Calculated properties

| Compound | System | Functional | Remark | Result |
|---|---|---|---|---|
| gaseous SiCl2(OSiH3) | name: dichloro(siloxo)silicon | ωB97M-V//ωB97X-D3(BJ) | - | contribution of silicon 3p atomic orbitals to the molecular orbital holding the excess electron in the relaxed anion 34 %; contribution of silicon 3s atomic orbitals to the molecular orbital holding the excess electron in the relaxed anion 32 %; contribution of chlorine 3p atomic orbitals to the molecular orbital holding the excess electron in the relaxed anion 27 %; root-mean-square orbital radius r_rms of the excess electron (relaxed anion) 1.9 Å |
| gaseous SiCl2(NMe2)2 | name: dichlorobis(dimethylamino)silane | ωB97M-V//ωB97X-D3(BJ) | the ion is at best metastable | contribution of silicon 3p atomic orbitals to the molecular orbital holding the excess electron in the relaxed anion 32 %; contribution of chlorine 3p atomic orbitals to the molecular orbital holding the excess electron in the relaxed anion 27 %; contribution of silicon 3s atomic orbitals to the molecular orbital holding the excess electron in the relaxed anion 23 %; contribution of nitrogen 2p atomic orbitals to the molecular orbital holding the excess electron in the relaxed anion 8 %; root-mean-square orbital radius r_rms of the excess electron (relaxed anion) 2.1 Å |
| gaseous SiH2(NEt2) | name: (diethylamido)dihydridosilicon | ωB97M-V//ωB97X-D3(BJ) | - | contribution of silicon 3p atomic orbitals to the molecular orbital holding the excess electron in the relaxed anion 69 %; contribution of silicon 3s atomic orbitals to the molecular orbital holding the excess electron in the relaxed anion 19 %; contribution of hydrogen 1s atomic orbitals to the molecular orbital holding the excess electron in the relaxed anion 7 %; root-mean-square orbital radius r_rms of the excess electron (relaxed anion) 1.8 Å |
| gaseous Si(vinyl)Cl | name: chloro(vinyl)silicon | ωB97M-V//ωB97X-D3(BJ) | - | contribution of silicon 3p atomic orbitals to the molecular orbital holding the excess electron in the relaxed anion 67 %; contribution of carbon 2p atomic orbitals to the molecular orbital holding the excess electron in the relaxed anion 26 %; contribution of chlorine 3p atomic orbitals to the molecular orbital holding the excess electron in the relaxed anion 5 %; root-mean-square orbital radius r_rms of the excess electron (relaxed anion) 2.2 Å |
| gaseous Si(nPr)Cl2 | name: dichloro(propyl)silicon | ωB97M-V//ωB97X-D3(BJ) | - | contribution of silicon 3p atomic orbitals to the molecular orbital holding the excess electron in the relaxed anion 42 %; contribution of silicon 3s atomic orbitals to the molecular orbital holding the excess electron in the relaxed anion 25 %; contribution of chlorine 3p atomic orbitals to the molecular orbital holding the excess electron in the relaxed anion 18 %; contribution of carbon 2p atomic orbitals to the molecular orbital holding the excess electron in the relaxed anion 10 %; root-mean-square orbital radius r_rms of the excess electron (relaxed anion) 2.0 Å |
| gaseous SiH(NMe2) | name: (dimethylamido)hydridosilicon | ωB97M-V//ωB97X-D3(BJ) | more diffuse functions might bind the anion more; the ion is at best metastable | contribution of silicon 3p atomic orbitals to the molecular orbital holding the excess electron in the relaxed anion 82 %; contribution of nitrogen 2p atomic orbitals to the molecular orbital holding the excess electron in the relaxed anion 8 %; proportion of the added electron's orbital lying outside the occupied shells of the free atoms at the optimized anion geometry 7 %; root-mean-square orbital radius r_rms of the excess electron (relaxed anion) 2.5 Å |
| gaseous SiMe2Cl | name: chlorodimethylsilicon | ωB97M-V//ωB97X-D3(BJ) | - | contribution of silicon 3p atomic orbitals to the molecular orbital holding the excess electron in the relaxed anion 51 %; contribution of silicon 3s atomic orbitals to the molecular orbital holding the excess electron in the relaxed anion 23 %; contribution of carbon 2p atomic orbitals to the molecular orbital holding the excess electron in the relaxed anion 7 %; contribution of chlorine 3p atomic orbitals to the molecular orbital holding the excess electron in the relaxed anion 7 %; contribution of hydrogen 1s atomic orbitals to the molecular orbital holding the excess electron in the relaxed anion 6 %; root-mean-square orbital radius r_rms of the excess electron (relaxed anion) 1.9 Å |
| gaseous Si(tBu)F3 | name: (tert-butyl)trifluorosilane | ωB97M-V//ωB97X-D3(BJ) | the ion is at best metastable | contribution of silicon 3p atomic orbitals to the molecular orbital holding the excess electron in the relaxed anion 43 %; contribution of silicon 3s atomic orbitals to the molecular orbital holding the excess electron in the relaxed anion 23 %; contribution of fluorine 2p atomic orbitals to the molecular orbital holding the excess electron in the relaxed anion 17 %; contribution of carbon 2p atomic orbitals to the molecular orbital holding the excess electron in the relaxed anion 5 %; proportion of the added electron's orbital lying outside the occupied shells of the free atoms at the optimized anion geometry 8 %; root-mean-square orbital radius r_rms of the excess electron (relaxed anion) 1.9 Å |